When AlNb2ScC2 [No. 194] is calculated with r2SCAN, for the best-conducting or the mean polarisation (remark: above a zero of ε1 at 1.01 eV that is too damped to count), the energy ħω_pl of the lowest plasma resonance (highest-conductivity or mean polarisation) is 20.25 eV.
When GaMgLi [No. 164] is calculated with r2SCAN, for the best-conducting or the mean polarisation, the energy ħω_pl of the lowest plasma resonance (highest-conductivity or mean polarisation) is 12.52 eV.
We ran r2SCAN, for the best-conducting or the mean polarisation on TcKO3 [No. 221] and found that its energy ħω_pl of the lowest plasma resonance (highest-conductivity or mean polarisation) is 2.26 eV.
When SrPt2Al2 [I4/mmm] is calculated with r2SCAN, for the best-conducting or the mean polarisation, the energy ħω_pl of the lowest plasma resonance (highest-conductivity or mean polarisation) is 13.87 eV.
We ran r2SCAN, for the best-conducting or the mean polarisation on NaCl-type YSe and found that its energy ħω_pl of the lowest plasma resonance (highest-conductivity or mean polarisation) is 2.79 eV.
When Cu2Te2I [No. 71] is calculated with r2SCAN+rVV10, for the best-conducting or the mean polarisation, the energy ħω_pl of the lowest plasma resonance (highest-conductivity or mean polarisation) is 6.71 eV.
When PtLi2Sb [No. 216] (wavelength: 633, thickness: 10) is calculated with PBEsol, for the best-conducting or the mean polarisation, the energy ħω_pl of the lowest plasma resonance (highest-conductivity or mean polarisation) is 1.98 eV.
When 2H-TaSe2 is calculated with r2SCAN, for the best-conducting or the mean polarisation, the energy ħω_pl of the lowest plasma resonance (highest-conductivity or mean polarisation) is 1.03 eV.